[HSE06] rutile germanium dioxide (space group P4₂/mnm), Ta_{Ge} defect, energetically preferred configuration in each charge state (remark: the supercell may bias an open shell's anisotropy; not checked against measurements): hydrostatic strain-induced shift in formation energy for charge state q = 0 at ΔV/V = -1.5% = 192 meV, hydrostatic strain-induced shift in formation energy for charge state q = 0 at ΔV/V = +1.5% = -181 meV, change in defect formation energy at -2% biaxial strain in the (001) plane for charge state 0 = 206 meV, change in defect formation energy at -1% strain under uniaxial stress along [100], charge state 0 = 22 meV, change in defect formation energy at +1% strain under uniaxial stress along [100], charge state 0 = -22 meV
[rev-vdW-DF2] Ta_6 supported on β-Si₃N₄ (10-10) with 4.5 NH₂ per nm² and 4.5 NH per nm², lowest-lying isomer found, unreacted with the support (remark: the same calculation in r2SCAN+rVV10 missed its lab check; may include a change of the surface itself; rests on an intact structure that is metastable against reacting with the surface): energy required to detach a single atom from the cluster onto the bare surface as an isolated adatom = 4.57 eV
[HSE06] a-Al₂O₃ on a-InGa₃Zn₂O₈, added S atom (bonded to 2 Al at 2.26 to 2.28 Å, 1 Ga at 2.47 Å and 1 In at 2.87 Å; 0.6 Å into the amorphous Al2O3 from the interface) at an O vacancy with added S (charge 0; 0.6 Å into the amorphous Al2O3 from the interface) in a stack (remark: one small model of the interface; includes a wider rearrangement of the stack): ground-state IAO charge of S = -0.35 e
[r2SCAN + T-matrix] 4H-silicon carbide, K_{C} defect, 4H structure, defect on C_h with net charge +1 and 2 unpaired electrons (remark: not checked against measurements; the defect's scattering is probably a little low; a charged defect's resonance can depend on the cell's size; leaves out scattering by the defect's spin or reorientation): lowest resonant phonon-scattering frequency, sharp or broad, from the scattering phase shifts = 4.0 THz
[harmonic transition-state theory on optB88-vdW//rev-vdW-DF2] the reaction CH3* → CH2* + H* on Rh(211) precovered with 7.5 CH3 per nm², 1.07 nm² cell (remark: the same calculation in rev-vdW-DF2 missed its lab check on clean surfaces' barriers; an adsorbed state may be short-lived; the layer rearranges into a higher form than its reference, and a lower one may exist): log₁₀(k_−1/s⁻¹), reverse step, per site with θ = 1 for each reacting adsorbate, T = 300 °C = 8.0
[r2SCAN] ZrN (space group Fm-3m), K on Zr's site: Bader charge on K = 0.61 e, μ(K) = 0 μB, defect relaxation volume = 6.3 Å³, d_min(K-N) = 2.45 Å
[r2SCAN+rVV10] Cl₂ on the bare platinum (111) surface, coverage 0.94 per nm², reacted: split into 2 × Cl (on Pt), 1 Cl-Cl bond opened: closest bonding distance of adsorbate Cl to surface Pt = 2.46 Å
[G0W0@ωB97X-D3(BJ)//ωB97X-D3(BJ)] gaseous W(vtms)(CO)4, name: tetracarbonyl(vinyltrimethylsilane)tungsten (remark: not checked against measurements): BE of occupied level 19 (levels counted from the highest, degeneracies grouped) = 16.1 eV, BE of occupied level 20 (levels counted from the highest, degeneracies grouped) = 16.7 eV, BE of occupied level 21 (levels counted from the highest, degeneracies grouped) = 17.8 eV, BE of occupied level 22 (levels counted from the highest, degeneracies grouped) = 18.3 eV, BE of occupied level 23 (levels counted from the highest, degeneracies grouped) = 18.8 eV, BE of occupied level 24 (levels counted from the highest, degeneracies grouped) = 19.4 eV
[collision-limit rate theory on ωB97M-V//ωB97X-D3(BJ)] gas-phase ligand exchange TiHCpCl2 + AlH3 → TiH2CpCl + AlH2Cl (remark: not checked against measurements; no saddle was found, and the real rate may be far lower; the pair may be trapped as a complex): upper bound on log10(k∞/cm³ molecule⁻¹ s⁻¹) at 100 °C = -11.6, upper bound on log10(k∞/cm³ molecule⁻¹ s⁻¹) at 200 °C = -10.9, upper bound on log10(k∞/cm³ molecule⁻¹ s⁻¹) at 300 °C = -10.4, upper bound on log10(k∞/cm³ molecule⁻¹ s⁻¹) at 400 °C = -10.1
[r2SCAN+rVV10 with HSE06 band edges] ordered GeSe₀.₇₅S₀.₂₅ (space group P-1), Pᵢ defect, chemically ordered alloy, growth conditions giving the lowest formation energy, Δμ(P) = -0.09 eV with respect to elemental P (remark: a lower state may be missing; not checked against measurements): defect formation energy at mid-gap = 1.11 eV
[RPBE on r2SCAN geometries] hafnium carbide (space group Fm-3m), Mn_{Hf} defect, element-rich limits at μi = μi(pure element) or where a vacancy formation energy reaches zero, other compounds neglected (remark: not checked against measurements): solution energy of Mn under Hf-rich conditions, relative to bulk Mn = 2.68 eV, solution energy of Mn under C-rich conditions, relative to bulk Mn = 1.56 eV
[r2SCAN ΔSCF on r2SCAN+rVV10 geometries] silanol-terminated SiO₂ (α-cristobalite, (101) face) with 4.9 single ≡Si–OH sites per nm², N atom (in C2H7Cl2HfN2; bonded to H, N and Hf) of the adsorbed product of the step O-HfCl3* + Me2NNH2 → O-HfCl2(NHNMe2)* + HCl (earlier: HfCl4 binds at O-H and loses Cl as HCl), surface concentration Γ = 0.61 nm⁻² (remark: not checked against measurements; the product may have lower forms): core-level N 1s binding-energy shift (relative to N bonded to 2 H and N in gaseous Me2NNH2) = -1.45 eV, initial-state part of the N 1s shift (relative to N bonded to 2 H and N in gaseous Me2NNH2) = 0.30 eV, final-state (screening) part of the N 1s shift (relative to N bonded to 2 H and N in gaseous Me2NNH2) = -1.75 eV